{"compound": "Na2TeO4", "space_group": "Pbam", "system": "(021) surface", "method": "r2SCAN", "surface energy [J/m²]": 0.76}
{"compound": "WMnYNaO6", "space_group": "P2_1", "method": "HSE06", "theoretical band gap [eV]": 3.55}
{"compound": "vanadium pentoxide", "space_group": "P4/n", "method": "HSE06", "net moment [μB per atom]": 0.00}
{"compound": "In4Cd2Li3NaS10", "space_group": "P2_1", "system": "Ca_In", "method": "the study of a defect (r²SCAN+rVV10, against HSE06's band edges, with one trapped carrier's self-interaction removed)", "defect's formation energy in mid-gap, under the growth that favours it [eV]": 1.33}
{"compound": "Sn2PdNiZr2", "space_group": "P-4m2", "method": "r2SCAN", "energy of formation [eV per atom]": -0.80}
{"compound": "WLu2O6", "space_group": "P2/c", "system": "Tc_Lu", "method": "r²SCAN, against HSE06's band edges", "defect's donor level, below the conduction-band bottom [eV]": 1.30, "defect's acceptor level, above the valence-band top [eV]": 3.67, "defect's deepest level, from the nearer band edge [eV]": 1.87}
{"compound": "Ni2Na2C6O15", "space_group": "R-3c", "method": "r²SCAN+U", "remark": "the magnetic order is undecided", "net moment [μB per atom]": 0.00}
{"compound": "Pd3MgTe6", "space_group": "P-31m", "method": "PBEsol", "theoretical band gap [eV]": 0.00}
{"compound": "Cr8Al7YSb8O48", "space_group": "Cmm2", "method": "r²SCAN+U", "remark": "the magnetic order is undecided", "net moment [μB per atom]": 0.22}
{"compound": "Sn2Zr", "space_group": "I4/mcm", "method": "r2SCAN", "volume [Å³ per atom]": 26.9}
{"compound": "chromium disilicide", "space_group": "I4/mmm", "system": "(001) facet, no spin", "method": "r2SCAN", "work function [eV]": 4.53, "expt.": "CrSi2 (C40, P6222): work function = 3.9 eV"}
{"compound": "In2Ba3O6", "space_group": "I4/mmm", "system": "V_In×", "method": "r2SCAN", "change of the net moment by a vacancy [μB]": 1}
{"compound": "Pb3ZrTi2O12", "space_group": "P2/c", "method": "r2SCAN", "electronic permittivity by r2SCAN": 6.44}
{"compound": "Al3Ni4Ce2", "space_group": "Cmce", "system": "(111) facet, no spin", "method": "r2SCAN", "surface energy [J/m²]": 1.49}
{"compound": "Ti2Mn2F15", "space_group": "P2_1", "system": "(201) facet", "method": "r²SCAN+U+rVV10", "surface energy [J/m²]": 0.25}
{"compound": "MgBe2SeS2", "space_group": "Imm2", "method": "r²SCAN+rVV10", "density [g/cm³]": 2.91, "energy above competing phases [meV/atom]": 100, "cohesive energy [eV/atom]": 4.29}